Simulation summary

## palladium silver oxide PdAgO₂ (Pmmm, no. 47), -2% biaxial strain parallel to (001)
DFT (PBEsol) results
lowest zone-centre optic mode frequency (negative when imaginary): 112.0 1/cm